crystal, space group, system, functional, remark, result
AuAlTi2O6, No. 25, at 5 GPa, PBEsol, -, theoretical band-gap energy 1.01 eV
Nb2FePt3, No. 166, -, MACE-MPA-0 (machine-learned potential), not the ground state, bulk modulus B_0 211 GPa
MnP-type PdGe, -, -1.5% uniaxial strain along [001], PBE, -, strain energy 1.214 meV per atom; uniaxial stress (tension positive) -1.288 GPa
Cu2InGaO4, No. 12, -2% uniaxial strain along [001], r2SCAN, doubtful, directional harmonic mean hole mass ⟨1/m_h*⟩⁻¹ 2.144 mₑ